Computed values

* tetragonal BaFe2C2 (I4/mmm): revTPSS DOS near EF (about ±0.2 eV) 0.674 states/eV per atom
* tetragonal ScCu4ZnAl2 (P4/mmm): MACE-MPA-0 (machine-learned potential) ΔEf -0.25 eV per atom